We ran rev-vdW-DF2 on an interstitial O atom beneath the Pd(111) surface (6 O adatoms per cell (10.1 nm⁻²), the most weakly bound one moved to its preferred site between 2.15 and 4.3 Å deep while the rest remain adsorbed) and found that its height of O above the clean surface's top atoms is -3.70 Å, its distance from O to the nearest Pd is 1.95 Å, its distance from O to the nearest other O of the layer is 5.38 Å and its Bader charge of O is -0.70 e.